Crystal & Symmetry & System & Theory & Work function [eV] \\
\hline
Mg$_{3}$RhGa$_{2}$ & Immm & (010) face, slab thickness = 8.8 Å & HISS & 4.2 \\